Simulation summary

Task: estimate the rev-vdW-DF2 result for the reaction CCHCHCC* → CHCHC* + C2* on Mo(321) (remark: not checked against measurements).
Answer: reaction energy relative to isolated adsorbed species, without coadsorbate interactions -0.25 eV

Q: What does optB88-vdW//r2SCAN+rVV10 give for the reaction HfCp(OMe)3 → C8H13HfO3* + H* (by C-H scission; HfCp(OMe)3 = (cyclopentadienyl)trimethoxohafnium) at a full inhibitor layer of acetylacetone (enol) (bound by Hacac → C5H7O2* + ½ H2; 2.5 per nm²), less one molecule per cell, on bare Ru(0001) (1.57 nm² cell) (remark: not checked against measurements; other bonds change too)?
A: The reaction energy with the products still adsorbed, referenced to the separated reactants is -0.64 eV.

Q: What does rev-vdW-DF2 give for the reaction Co(acac)* + O* → Co* + CH3C(O)2CHC(CH3)O* on Co(0001) (acac: acetylacetonate) (remark: this method puts whole depositions too far uphill)?
A: The reaction energy relative to isolated adsorbed species, without coadsorbate interactions is 0.94 eV.

Q: What does ωB97M-V//r2SCAN+rVV10 give for the reaction OH* + BuSH → SBu* + H2O (BuSH = butanethiol) on amorphous SiO2 with 4.1 OH per nm² (1.45 nm² cell) (remark: not checked against measurements; one patch of a glass that a learned potential made; the slab has a lower form)?
A: The reaction energy with the products still adsorbed, referenced to the separated reactants is 0.11 eV, the energy of the separated products relative to the separated reactants is 0.28 eV and the ΔE_des (gaseous product) is 0.17 eV.

Task: estimate the RPBE//rev-vdW-DF2 result for the reaction Ti(N(CH3)2)3(NH3)(Cp)* → Ti(N(CH3)2)3(NH2)(Cp)* + H* on N/Ti-terminated TiN(100) (remark: this method puts whole depositions too far uphill).
Answer: reaction energy relative to isolated adsorbed species, without coadsorbate interactions 0.09 eV

Task: estimate the RPBE//rev-vdW-DF2 result for W–O bond scission in WO(N(CH3)2)* to form W(N(CH3)2)* and O* on W(110) (remark: this method puts whole depositions too far uphill).
Answer: reaction energy relative to isolated adsorbed species, without coadsorbate interactions 0.51 eV

Q: What does optB88-vdW//rev-vdW-DF2 give for *NHN → *NH + *N over Rh(111) (remark: not checked against measurements)?
A: The reaction energy relative to isolated adsorbed species, without coadsorbate interactions is -1.40 eV.